Simulation summary

formula	symmetry	system	theory	remark	midgap formation energy [eV]	q minimizing the formation energy E_f(q) at E_F = E_g/2 above the VBM [e]	defect formation energy at the valence band maximum (q = 0) [eV]	defect formation energy at the valence band maximum (q = -1) [eV]
Cd1 Mg3 Te4	P-43m	Co_Cd, chemically ordered alloy, elemental reservoirs (Δμ_i = 0 for all species)	HSE06	a hybrid suits this metal reservoir poorly; not checked against measurements	0.30	0.00	0.30	2.60